| crystal | symmetry | functional | result |
|---|---|---|---|
| Sc2ZrFe4Ge4 | Immm | DFT (r2SCAN) | states at the Fermi level 0.48 per eV per atom |
| Sr2PdSi3 | P6/mmm | DFT (r2SCAN) | mean Bader charge (Sr) 1.39 e; mean Bader charge (Pd) -1.05 e; mean Bader charge (Si) -0.58 e |